First-principles data

Calculations on the reaction CH3NH* → CH3* + NH* on Ru(10-15) with RPBE//rev-vdW-DF2 (remark: not checked against measurements) yield a reaction energy for separately adsorbed reactants and products of -0.28 eV.